Computed values

Formula & Space group & Case & Theory & Result \\
\hline
GaTiTaO6 (gallium titanium tantalum oxide) & P42nm & (110)-oriented surface & r²SCAN & ionization potential 7.94 eV \\
intermetallic HfMnFe4 & F-43m & - & PBEsol+DMFT at 600 K with a fixed double counting, paramagnetic & computed paramagnetic-phase band gap from dynamical mean-field theory 0.0 eV; largest instantaneous local magnetic moment along one axis from DMFT 3.73 Bohr magnetons; long-lived local magnetic moment (DMFT) 3.57 Bohr magnetons \\
intermetallic La2MgIr2 & C2/c & - & r²SCAN & E_f -0.69 eV per atom \\
YSb3Se6 & P21/m & - & HSE06 & computed Eg 1.02 eV \\
Ba8Mn8O21 (barium manganese oxide) & Pm & - & r²SCAN & largest site-resolved magnetic moment 3.02 Bohr magnetons; magnetization 0.00 T; energy by which FM order is favored over the best competing order -120 meV per magnetic atom \\
Ti5Pd4P4 & I4/m & (321) surface & r²SCAN & γ_surf 1.64 J/m^2 \\
TiCrAs (titanium chromium arsenide) & P-62m & compare: mixture & RPBE against the same mixture relaxed again & RPBE energy relative to the mixture of competing phases 73 meV atom⁻¹ \\
Ni2SiO4 & Fd-3m & - & r²SCAN+DMFT at 600 K & DMFT fractional weight of one magnetic ion species in the states at the poorer gap edge 55 % \\